DFT results

Mg$_5$O$_7$Zn$_2$ (C2/m) by HSE06@PBE → computed energy band gap 4.64 eV
Se$_4$VW (P$\bar{6}$m2), Nb substituting for W (Nb$_{\mathrm{W}}$), 1 in 4 by LDA → near-Fermi-level density of states (DOS, window half-width ≈ 0.4 eV) 0.498 states/eV per atom, spin polarization near the Fermi level -11.10 %, net spin magnetic moment per cell 2.747 μ_B, max. atomic spin moment m$_s$ 0.643 μ_B